Calculations on Cu2V3 in I4/mmm, tetragonal with GAM yield a N(E) within ~0.2 eV of EF of 0.748 states/eV per atom.

Calculations on NiY5Se4 (001) in I4/m, tetragonal (thickness t = 11.4 Å) with DFT-r2SCAN (remark: doubtful: the average over energy may be far from the value at the Fermi level itself, and can even change the other way) yield a N(E) within ~0.2 eV of EF of 0.707 states/eV per atom.